Simulation summary

- W(110) (clean surface), reaction SiH3(NiPr2) → SiH2(NiPr2)* + H* (SiH3(NiPr2) = (diisopropylamino)silane) at a full inhibitor layer of butanethiol (bound by BuSH → C4H9* + S* + ½ H2; 2.7 per nm²), less one molecule per cell,, in-plane cell area 1.48 nm², pressure of the gas 10 Pa: transition-state theory on r2SCAN+rVV10 (remark: not checked against measurements; from a constrained structure, not a true saddle; with estimated vibrations) log10 of the pre-exponential factor for the reaction from the adsorbed state in s⁻¹ at 250 °C 13.1, decadic logarithm of the rate coefficient in s⁻¹ for reaction out of the adsorbed state at 250 °C 11.7